Calculated properties

ordered Si0.5Ge0.25Sn0.25 (Pmm2, No. 25) (+2% (001) epitaxial strain, {001} in tetragonal indexing) was studied in DFT-LDA, where its lattice parameter a equals 4.104 Å, its b equals 4.130 Å and its c-axis length equals 5.647 Å. Within GGA-PBE, ordered TiSi0.5Ge0.5 (Pmmm, No. 47) is found to have a lattice parameter a of 3.673 Å, a b of 3.789 Å and a c-axis length of 4.440 Å. Within GGA-PBE, nitrogen substituting for oxygen (N_O) (site 1 of 4) in Mg5O6Zn (P2/m, No. 10) (1/12 substitution) is found to have a lattice parameter a of 5.203 Å, a b of 3.043 Å, a c-axis length of 7.422 Å, an average distance from the impurity site to the 6 nearest atoms of 2.151 Å and a relative change in mean atomic volume of 1.163 %. Germanium substituting for carbon (Ge_C) (site 1 of 4) in C6Ta5Ti (Cmmm, No. 65) (8.33% Ge-doped) was studied in GGA-PBEsol, where its lattice parameter a equals 4.502 Å, its b equals 13.47 Å, its c-axis length equals 4.500 Å, its average distance from the impurity site to the 6 nearest atoms equals 2.425 Å and its relative change in mean atomic volume equals 5.124 %.